Calculated properties

r²SCAN predicts that TlH2PO4 (space group P-1) has a per-atom electron population of the occupied P(3p) states of 1.1, a normalized first moment of the occupied P 3p projected density of states about the VBM of -5.48 eV, a per-atom electron population of the occupied O(2p) states of 5.0 and a normalized first moment of the occupied O 2p projected density of states about the VBM of -3.17 eV.

r²SCAN predicts that Y$_4$FeAu (space group C2/c, monoclinic) has a Fermi-level density of states g(E$_F$) in the presence of SOC of 0.75 per eV per atom.

r²SCAN predicts that LiBa$_3$Tc$_2$O$_9$ (space group P$\bar{3}$m1, trigonal) has a Ba 5d contribution to N(E$_F$) in states per eV per Ba atom of 0.049, a Tc 4d contribution to N(E$_F$) in states per eV per Tc atom of 0.90 and an O 2p contribution to N(E$_F$) in states per eV per O atom of 0.14.

r2SCAN+rVV10 predicts that Y$_4$Te$_3$Se$_2$S$_2$ (space group C2/m, monoclinic) has a C$_{11}$ of 99.6 GPa, a C$_{12}$ of 38.6 GPa, a C$_{13}$ of 35.7 GPa, a C$_{22}$ of 85.4 GPa, a C$_{23}$ of 32.0 GPa and a C$_{33}$ of 83.8 GPa.

r²SCAN predicts that Sc6Ru5Sn (space group Immm) has a C$_{44}$ of 59.2 GPa, a C$_{55}$ of 80.5 GPa and a C$_{66}$ of 58.7 GPa.

r²SCAN gives Sr8In2Ge (space group C2/m) a net magnetization of 0.18 μB/atom.

r²SCAN gives α-KGdW$_2$O$_8$ a spacing between the uppermost valence band and the next one of like spin of 0.01 eV.

r²SCAN predicts that stannite Cu$_2$HgSnSe$_4$ has an electric field gradient V$_{zz}$ at Se of 21.8 ×10²¹ V/m² and a quadrupole asymmetry parameter for selenium of 0.65.

r²SCAN predicts that ZnGaSn (space group I4mm) has a DOS at the Fermi level of 0.37 per eV per atom.

r2SCAN shifted to the HSE06 gap gives Li$_2$NpPuS$_4$ (space group P2/m, monoclinic) a long-wavelength refractive index of 2.75, an ε$_{inf}$ of 7.55, a 589 nm refractive index of 2.53, an optical birefringence (λ → ∞) of 0.575, a birefringence Δn at 589 nm of 0.528 and a photon energy at which the direct absorption coefficient reaches 1 μm⁻¹ of 1.22 eV.

r2SCAN+rVV10 predicts that AgMg$_2$GeTe$_4$ (space group I$\bar{4}$2m, tetragonal) has a Ge–Te nearest-neighbor distance of 2.75 angstrom, an Ag–Te nearest-neighbor distance of 2.78 angstrom and a Mg–Te nearest-neighbor distance of 2.78 angstrom.

r²SCAN gives SrPuO2(SeO3)2 (space group P-1) an electron effective mass at 7° from the b axis of 16 mₑ.

r²SCAN predicts that Fe$_3$Co (space group Cmme, orthorhombic) has a Fe 3d contribution to N(E$_F$) in states per eV per Fe atom of 0.53 and a Co 3d contribution to N(E$_F$) in states per eV per Co atom of 0.49.

r²SCAN predicts that tetragonal La3YMn4Si4 (space group P4mm) (remark: metallic, and in good metals electrons carry most of the heat) has a bulk-to-shear modulus ratio of 1.42, a speed of sound (longitudinal) of 4.85 km/s, a shear wave velocity of 2.92 km/s, an average elastic wave velocity v$_m$ of 3.23 km/s, a Θ$_D$ of 346 K and a κ$_L$,min of 0.77 W m-1 K-1.

r²SCAN gives ScPdIn$_2$ (space group Cmcm, orthorhombic) a σ$_{abs}$/V for a small spherical nanoparticle in water at λ = 400–700 nm of 16 μm²/μm³ and a σ$_{abs}$/V for a small spherical nanoparticle in water at λ = 700–1350 nm of 5.4 μm²/μm³.

r²SCAN gives Hf$_2$Cr$_4$Al$_3$C$_3$ (space group C2/c, monoclinic) a modulus of the Cr atomic spin moment with SO coupling of 1.29 Bohr magnetons.

r²SCAN gives RbAc(SeO$_3$)$_2$ (space group Cc, monoclinic) a calculated E$_g$ (direct) of 4.65 eV and a calculated band gap including spin-orbit coupling of 4.61 eV.

r²SCAN predicts that Er$_2$Si$_2$O$_7$ (space group P2$_1$/c, monoclinic) has an electron density-of-states effective mass of 0.49 mₑ, a CB effective density of states at room temperature of 8.6e+18 per cm³, an energy distance from the lowest conduction band to the next of 1.03 eV, an effective hole mass of 3.0 mₑ, a valence-band density-of-states effective mass of 3.2 mₑ and an effective density of states for holes at room temperature of 1.5e+20 per cm³.

r2SCAN+rVV10 predicts that Sr$_4$OBr$_6$ (space group P6$_3$mc, hexagonal) has a bulk-to-shear modulus ratio of 2.31, a speed of sound (longitudinal) of 3.56 km/s, a shear wave velocity of 1.87 km/s, an average elastic wave velocity v$_m$ of 2.09 km/s, a Θ$_D$ of 203 K and a κ$_L$,min of 0.43 W m-1 K-1.

r2SCAN+rVV10 shifted to the HSE06 gap predicts that Ce$_4$Te$_3$S$_4$ (space group C2/m, monoclinic) has a refractive index n along [010] at λ = 589 nm of 2.44, a principal refractive index at 589 nm (axis inclined 50° to c) of 2.50 and an index of refraction at 589 nm along a principal axis tilted 39° from a of 2.73.

r2SCAN with spin–orbit coupling gives PbCdZnF$_6$ (space group P$\bar{3}$1c, trigonal) an energy separation of the spin-split valence bands of 0.00 meV, a spin-splitting parameter α of the valence band of 0.00 eV Å, a spin splitting Δ$_{CB}$ of 0.00 meV and a conduction-band spin-splitting constant α of 0.00 eV Å.

r2SCAN+U gives K$_3$NpO$_2$F$_5$ (space group I4$_1$/a, tetragonal) a magnetisation μ$_{0M}$ of 0.063 T.

r²SCAN gives Ca$_4$GeBi (space group C2/c, monoclinic) a Weiss temperature θ$_W$ of 15 K.

r²SCAN gives ScZrSnC (space group P6$_3$mc, hexagonal) a real relative permittivity (n² − k²) at 633 nm of 2.3 and a dielectric loss factor ε″ at 633 nm wavelength of 20.

r²SCAN gives Na$_2$MgIn (space group F$\bar{4}$3m, cubic) an average Na Bader charge of 0.75 e, an average Mg Bader charge of 0.83 e and an average In Bader charge of -2.32 e.

r2SCAN shifted to the HSE06 gap gives Li$_2$CuSb (space group F$\bar{4}$3m, cubic) a long-wavelength refractive index of 3.64, an ε$_{inf}$ of 13.2, a 589 nm refractive index of 5.12, a photon energy at which the direct absorption coefficient reaches 1 μm⁻¹ of 1.89 eV, a calculated E$_{onset}$ − E$_g$ of 0.95 eV and a photon energy at which the direct absorption coefficient reaches 10 μm⁻¹ of 2.06 eV.

r2SCAN+rVV10 gives MgGe$_3$Br$_8$ (space group R$\bar{3}$m, rhombohedral) an effective mass of electrons of 0.47 mₑ.

r²SCAN predicts that BiReO4 (space group Cmcm) has a 450 nm reflectance of 20 %, a 550 nm reflectance of 37 %, a 633 nm reflectance of 51 % and a 650 nm reflectance of 55 %.

r2SCAN+rVV10 gives BiCu$_2$InSe$_4$ (space group I$\bar{4}$2m, tetragonal) a ΔE$_f$ of -0.34 eV per atom.

r2SCAN+U shifted to the HSE06 gap gives K$_2$LiCoF$_6$ (space group Immm, orthorhombic) a refractive index n along [100] at λ = 589 nm of 1.55, a refractive index n along [010] at λ = 589 nm of 1.54 and a real part of the refractive index for E ∥ c at 589 nm of 1.52.

r2SCAN+U predicts that Cu3CrO6 (space group R3) has a ΔE$_f$ of -0.92 eV per atom.

r2SCAN shifted to the HSE06 gap predicts that BeP2N4 (space group R-3) has a n(E ⊥ c) at 589 nm of 2.03 and a real part of the refractive index for E ∥ c at 589 nm of 2.05.